DFT results

| crystal | space group | case | method | remark | result |
|---|---|---|---|---|---|
| CuAu-type NbIr | - | point defect Ca_Ir, 1 out of 16 | PET-OMAD-S (machine-learned potential) | - | energy of substitution 3.06 eV |
| Au5Ag3In6Sn2 | Pmm2, #25 | point defect Sn_In⁰ (site 1 of 4), cell size N_atoms = 32 | DFT-r2SCAN | - | density of electronic states g(E) within roughly 0.4 eV on either side of the Fermi level 0.303 states/eV per atom |
| VW2CN2 | P-6m2, #187 | - | MACE-MPA-0 (machine-learned potential) | - | lowest optical-branch frequency at the BZ center (negative for an imaginary mode) 96.43 cm⁻¹ |
| Mo3Al2C | P4132 | Ni substituting for Al, 1 in 8 | WC | - | density of electronic states g(E) within roughly 0.4 eV on either side of the Fermi level 0.630 states/eV per atom |
| SrPtZn (11-20) | P-6m2, #187 | film 6.5 angstroms in thickness | optB88-vdW | doubtful: it includes the strain energy of another functional's geometry | E_surf 1.00 J m⁻² |
| Pt2B | P6_3/mmc, #194 | point defect Br_B, 1 out of 8 | r2SCAN+D3(BJ) | - | density of electronic states g(E) within roughly 0.4 eV on either side of the Fermi level 0.391 states/eV per atom |
| PdCu4Sb | F-43m | neutral Pd-on-Sb antisite, 24-atom cell, from the pure elements | DFT-HSE06 | doubtful: it includes the strain energy of another functional's geometry | E_form 0.08 eV |
| ordered W0.5Mo0.5Si2C3 | P3m1, #156 | point defect B_Si (site 1 of 4), 1 out of 16 | BEEF-vdW | doubtful: it includes the strain energy of another functional's geometry | energy of substitution 1.53 eV |
| ordered Cd0.5Hg0.5S | Pmc2_1, #26 | - | DFT-HSE06 | - | volume per atom 25.7 Å3/atom |
| ordered Al0.75In0.25O | Amm2, #38 | - | MACE-MPA-0+D3(BJ) (machine-learned potential) | - | volume per atom 13.9 Å3/atom |
| Hf3NbAl8 | Cm, #8 | point defect Zn_Al (site 2 of 4), 1 out of 24 | DFT-PBEsol | - | energy of substitution -0.25 eV |
| Ti3Nb2Ru5 (101) | P4/mmm, #123 | film 12.0 angstroms in thickness | PET-OMat-S (machine-learned potential) | - | E_surf 2.55 J m⁻² |